Task: estimate the GGA-PBEsol result for In₃Au₂Ag₆Pd (space group P3m1) (lattice parameters set to PdNi₆Au₂In₃ values).
Answer: mean nearest-neighbour distance 2.610 Å and average distance from the Ag site to the atoms in its nearest-neighbour shell 2.719 Å

Q: What does r²SCAN give for PtNi2Cu3 (space group Amm2) (+2.25% shear strain between [001] and [100])?
A: The mean nearest-neighbour distance is 2.479 Å, the minimum distance from Pt to its nearest neighbors is 2.577 Å and the distance from platinum to the furthest atom in its first coordination sphere is 2.624 Å.

Q: What does GGA-PBEsol give for B20 manganese silicide (ε = +1.5% along [001], all other strain components zero)?
A: The mean nearest-neighbour distance is 2.276 Å, the minimum distance from Mn to its nearest neighbors is 2.276 Å and the distance from manganese to the furthest atom in its first coordination sphere is 2.781 Å.

Q: What does GGA-PBEsol give for ZrMnY₂S₆ (space group R3) (magnetic ordering: 120° spiral)?
A: The mean nearest-neighbour distance is 2.530 Å.

Q: What does GGA-PBEsol give for Al₈Cu₄Np (space group I4/mmm) (under biaxial strain of +4.5% in the (001) plane, other dimensions fixed)?
A: The mean nearest-neighbour distance is 2.676 Å, the minimum distance from Np to its nearest neighbors is 3.160 Å and the distance from neptunium to the furthest atom in its first coordination sphere is 3.467 Å.

Task: estimate the GGA-PBEsol result for ReSnF₆ (space group R-3) (lattice parameters set to PbReF₆ values).
Answer: mean nearest-neighbour distance 2.013 Å and average Sn-site bond length (6 nearest neighbors) 2.386 Å

Task: estimate the GGA-PBEsol result for Zn₄Cd₂Mg₆Te₃Se₉ (space group Pm) (lattice parameters set to Mg₆Cd₂Zn₄Te₃S₉ values).
Answer: mean nearest-neighbour distance 2.490 Å and average Se-site bond length (4 nearest neighbors) 2.507 Å

Task: estimate the HSE06+D3 result for ordered GaTe₀.₅S₀.₅ (space group P-3m1) (ε = +1.6% along [1-100], all other strain components zero).
Answer: mean nearest-neighbour distance 2.468 Å, minimum distance from S to its nearest neighbors 2.413 Å and distance from sulfur to the furthest atom in its first coordination sphere 2.432 Å

Q: What does GGA-PBEsol give for Zn₃Ni₇ (space group C2/m) (lattice parameters set to Ni₇Cu₃ values)?
A: The mean nearest-neighbour distance is 2.443 Å and the average Zn-site bond length (12 nearest neighbors) is 2.473 Å.

Task: estimate the r²SCAN result for ordered Sn₂.₅Si₁.₅Pb (space group Imm2) (under biaxial strain of +1% in the (001) plane, other dimensions fixed).
Answer: mean nearest-neighbour distance 2.706 Å, minimum distance from Sn to its nearest neighbors 2.649 Å and distance from tin to the furthest atom in its first coordination sphere 2.892 Å

Task: estimate the r²SCAN result for Ti3Al7 (space group C2/m) (-3.6% biaxial strain in the (001) plane, other dimensions held).
Answer: mean nearest-neighbour distance 2.651 Å, minimum distance from Ti to its nearest neighbors 2.636 Å and distance from titanium to the furthest atom in its first coordination sphere 2.843 Å

Task: estimate the HSE06+D3 result for BiN₂F₅ (space group Immm) (under biaxial strain of +3% in the (100) plane, other dimensions fixed).
Answer: mean nearest-neighbour distance 1.766 Å, minimum distance from Bi to its nearest neighbors 1.958 Å and distance from bismuth to the furthest atom in its first coordination sphere 2.136 Å

Task: estimate the GGA-PBEsol result for Ni₅Ir (space group P-62m) (under biaxial strain of +1.5% in the (0001) plane, other dimensions fixed).
Answer: mean nearest-neighbour distance 2.520 Å, minimum distance from Ni to its nearest neighbors 2.519 Å and distance from nickel to the furthest atom in its first coordination sphere 2.560 Å

Task: estimate the r²SCAN result for Cu₁₁Co (space group C2/m) (under biaxial strain of +4.5% in the (010) plane, other dimensions fixed).
Answer: mean nearest-neighbour distance 2.537 Å, minimum distance from Co to its nearest neighbors 2.540 Å and distance from cobalt to the furthest atom in its first coordination sphere 2.649 Å

Q: What does r²SCAN+D3(BJ) give for Sn₃Hf₂Se₁₀ (space group C2/m) (under biaxial strain of +1.5% in the (001) plane, other dimensions fixed)?
A: The mean nearest-neighbour distance is 2.695 Å, the minimum distance from Se to its nearest neighbors is 2.677 Å and the distance from selenium to the furthest atom in its first coordination sphere is 2.753 Å.

Task: estimate the r²SCAN result for MgSnO₂ (space group P2₁/m) (lattice parameters set to SnCdO₂ values).
Answer: mean nearest-neighbour distance 2.056 Å and average Mg-site bond length (4 nearest neighbors) 2.031 Å